Calculated properties

* VAl12 [#204], neutral Al vacancy defect, supercell size: 52 atoms: DFT-HSE06 (remark: doubtful) net μ_spin per cell 7.703 μ_B
* BaNi4O8 [#166], Sn incorporated on the Ni sublattice (site 1 of 2), 1 in every 8 substituted: DFT-r2SCAN net μ_spin per cell 3.999 μ_B, largest local spin magnetic moment μ_spin 0.850 μ_B
* Ba2LaTaO6 [#148], N incorporated on the O sublattice, 1 in every 18 substituted: DFT-r2SCAN net μ_spin per cell 1 μ_B, largest local spin magnetic moment μ_spin 0.689 μ_B
* Ca4OCl6 [#186], N incorporated on the O sublattice, 1 in every 4 substituted: DFT-PBEsol net μ_spin per cell 1 μ_B, largest local spin magnetic moment μ_spin 0.735 μ_B
* ScCu4In3O8 [#10], P incorporated on the O sublattice (site 2 of 4), 1 in every 16 substituted: DFT-r2SCAN net μ_spin per cell 1 μ_B, largest local spin magnetic moment μ_spin 0.186 μ_B
* MgMn2SnO6 [#146], neutral Mn vacancy defect (site 1 of 2), supercell size: 40 atoms: r²SCAN+rVV10 net μ_spin per cell 25 μ_B, largest local spin magnetic moment μ_spin 3.925 μ_B
* β-KP2SbSe6, neutral P vacancy defect (site 2 of 2), supercell size: 40 atoms: DFT (LDA) net μ_spin per cell 1 μ_B, largest local spin magnetic moment μ_spin 0.465 μ_B
* YInV2O8 [#119], Ti incorporated on the vanadium sublattice (site 2 of 2), 1 in every 8 substituted: DFT-r2SCAN net μ_spin per cell 1 μ_B, largest local spin magnetic moment μ_spin 0.175 μ_B
* GaAl6Sb7 [R3m], neutral Al vacancy (site 5 of 6), 42-atom cell: GAM (remark: doubtful) net μ_spin per cell 1 μ_B
* zircon-type GdVO4, Zr incorporated on the vanadium sublattice, dopant: Zr, 16.7%: N12 net μ_spin per cell 41 μ_B, largest local spin magnetic moment μ_spin 6.752 μ_B
* Cd2AlBiO6 [#146], neutral Bi vacancy defect, supercell size: 40 atoms: HLE16 net μ_spin per cell 5 μ_B, largest local spin magnetic moment μ_spin 0.715 μ_B
* Tl2ZrBr6 [#148], Cd incorporated on the Tl sublattice, 1 in every 8 substituted: HLE17 net μ_spin per cell 1 μ_B, largest local spin magnetic moment μ_spin 0.282 μ_B
* Sr2MnFeO6 [#123], neutral B in an interstitial position, supercell size: 40 atoms: HSE12s net μ_spin per cell 31 μ_B, largest local spin magnetic moment μ_spin 4.051 μ_B
* Mg3N2 [#206], Ge incorporated on the N sublattice (site 2 of 2), 1 in every 16 substituted: r²SCAN+rVV10 net μ_spin per cell 1 μ_B, largest local spin magnetic moment μ_spin 0.256 μ_B
* InGaBP3 [#8], neutral H in an interstitial position, supercell size: 36 atoms: Hartree-Fock net μ_spin per cell 1 μ_B, largest local spin magnetic moment μ_spin 0.437 μ_B
* Na2AuCoO4 [Amm2], F substituting for O (5-fold site), 1 in 16: DFT-r2SCAN (remark: not the ground state) net μ_spin per cell 9 μ_B, largest local spin magnetic moment μ_spin 2.476 μ_B